crystal  system  method  remark  ⁷¹Ga QCC (C_Q) [MHz]
amorphous In-Ga-Zn oxide (In:Ga:Zn = 1:3:2)  Ga atom (bonded to 4 O; 3.82 Å from the defect) at an O vacancy holding two H (charge +2; as one H on metal and a hydroxyl; the missing O was bonded to 1 In, 1 Ga and 2 Zn; nearest metals Ga at 1.7 Å, Zn at 2.1 Å, Zn at 2.3 Å, In at 2.8 Å and Ga at 3.5 Å)  HSE06 on r2SCAN geometries  such values missed their lab check; a learned potential made the glass  14.2